Simulation summary

1. TiMo3Ga2C2 [P3m1]: HSE near-Fermi-level density of states (DOS, window half-width ≈ 0.4 eV) 0.345 states/eV per atom
2. (110) Ti2TaMn3 surface [P4/mmm], 6.3 Å thick film: PBEsol+DMFT highest long-lived on-site d-electron moment in the paramagnetic (PM) phase 2.089 Bohr magnetons, largest instantaneous d-shell moment m_inst 2.754 Bohr magnetons, mass enhancement m*/m 2.323
3. BaMgPt2Zn [I-4m2], Ir_{Pt} center, 1-in-10 replacement: HSE near-Fermi-level density of states (DOS, window half-width ≈ 0.4 eV) 0.288 states/eV per atom
4. (100) TaRuO4 surface [I41md], 10.2 Å thick film: r²SCAN theoretical band gap 0.0 eV
5. LaCu4In [F-43m], Sr_{La} center, 1-in-4 replacement: GGA-PBEsol substitution energy E_sub 0.8 eV
6. (100) Ti2Pd2Ag surface [P4/mbm], 7.4 Å thick film: EAM (force field) surface energy per unit area 1.2 J/m2
7. BaSnCuSe3 [P21/m]: MACE-MPA-0 (machine-learned potential) (remark: without LO-TO splitting) highest phonon wavenumber at q = 0 (without LO–TO splitting) 162 cm-1
8. (11-20) LaTlSeTe surface [R3m], 8.9 Å thick film: r²SCAN EA 2.7 eV